When rhombohedral HfPd4Al3 (R-3m) is calculated with vdW-DF2 (remark: doubtful: it includes the strain energy of another functional's geometry), the formation energy from the elements is -0.68 eV per atom.
When Ti2Pt3Zn2 (R-3m) is calculated with MACE-MPA-0 (machine-learned potential), the formation energy from the elements is -0.70 eV per atom.
We ran r2SCAN+rVV10 on triclinic RbP2H3O6 (P-1) (remark: doubtful: it includes the strain energy of another functional's geometry) and found that its formation energy from the elements is -1.87 eV per atom.
We ran r2SCAN+SOC on hexagonal SrAu3Zn2 (P6/mmm) and found that its formation energy from the elements is -0.51 eV per atom.
When hexagonal Y3Ag3Si2Ge (P-62m) is calculated with PET-OMat-S (machine-learned potential), the formation energy from the elements is -0.63 eV per atom.
When cubic Sc4MgCdS8 (F-43m) is calculated with PBEsol, the formation energy from the elements is -1.72 eV per atom.
We ran vdW-DF3-opt1 on orthorhombic Cs3AuGe4 (Pmmn) (remark: doubtful: it includes the strain energy of another functional's geometry) and found that its formation energy from the elements is -0.33 eV per atom.
When trigonal Ca2SF2 (P-3m1) is calculated with PET-MAD-S 1.6 (machine-learned potential), the formation energy from the elements is -3.54 eV per atom.
When orthorhombic In4Al2B2Sb5As3 (Imm2) is calculated with r2SCAN, the formation energy from the elements is 0.04 eV per atom.
When cubic PtPS (P2_13) is calculated with TM (remark: doubtful: it includes the strain energy of another functional's geometry), the formation energy from the elements is -0.42 eV per atom.
We ran rVV10 on TiSn2S2Se4 (C2/m) and found that its formation energy from the elements is -0.58 eV per atom.
We ran PBEsol on rhombohedral Pb4S7O (R3) and found that its formation energy from the elements is -0.29 eV per atom.
We ran MACE-MPA-0 (machine-learned potential) on tetragonal Ti5MoN6 (I4/mmm) and found that its formation energy from the elements is -0.81 eV per atom.
When tetragonal Pt3CuAl2 (P4/mmm) is calculated with r2SCAN, the formation energy from the elements is -0.82 eV per atom.
When trigonal BaCa2MgSi2O8 (P-3) is calculated with optPBE-vdW, the formation energy from the elements is -3.24 eV per atom.
We ran HSE06 on InAlBSb3 (Imm2) (remark: doubtful: it includes the strain energy of another functional's geometry) and found that its formation energy from the elements is 0.15 eV per atom.
When orthorhombic K2NaLi3Ni2O4 (C222) is calculated with HSE06, the formation energy from the elements is -1.31 eV per atom.
We ran r2SCAN on Ba4Ca8Al3Pb (Cm) and found that its formation energy from the elements is -0.22 eV per atom.
We ran PBEsol on tetragonal TiRh8 (I4/mmm) and found that its formation energy from the elements is -0.26 eV per atom.
When Mg4PbSe5 (Imm2) is calculated with MACE-MPA-0 (machine-learned potential), the formation energy from the elements is -1.07 eV per atom.
When orthorhombic Hf2TaNbGe2 (Immm) is calculated with N12 (remark: doubtful: it includes the strain energy of another functional's geometry), the formation energy from the elements is -0.72 eV per atom.
When triclinic Ta2Nb2As3P5 (P1) is calculated with SCAN (remark: doubtful: it includes the strain energy of another functional's geometry), the formation energy from the elements is -0.64 eV per atom.
When orthorhombic Y3SnGe3 (Cmcm) is calculated with PBEsol, the formation energy from the elements is -0.88 eV per atom.
When cubic LaRhSi (P2_13) is calculated with r2SCAN+D3(BJ)+SOC, the formation energy from the elements is -1.05 eV per atom.
We ran r2SCAN on orthorhombic AgSbS (Pnma) and found that its formation energy from the elements is -0.15 eV per atom.
We ran r2SCAN on tetragonal YSc4Ir5 (P4/mmm) and found that its formation energy from the elements is -1.06 eV per atom.
We ran r2SCAN-L on tetragonal La2Rh2Pd (P4/mbm) (remark: doubtful: it includes the strain energy of another functional's geometry) and found that its formation energy from the elements is -0.70 eV per atom.
We ran HSE06 on Au4InSn2 (Pbam) (remark: doubtful: it includes the strain energy of another functional's geometry) and found that its formation energy from the elements is -0.06 eV per atom.
We ran HSE06 on Nb8NiPt3 (C2/m) and found that its formation energy from the elements is -0.41 eV per atom.
When HfMnIrRh (F-43m) is calculated with LDA (remark: doubtful: it includes the strain energy of another functional's geometry), the formation energy from the elements is -0.53 eV per atom.
When cubic Ba2LuWO6 (Fm-3m) is calculated with PBEsol, the formation energy from the elements is -2.97 eV per atom.
When hexagonal Sc6PdSi2 (P-62m) is calculated with TM (remark: doubtful: it includes the strain energy of another functional's geometry), the formation energy from the elements is -0.59 eV per atom.